Calculations on monoclinic WNiSe4 (P2/c, monoclinic) with HISS yield a theoretical E_g of 0.00 eV.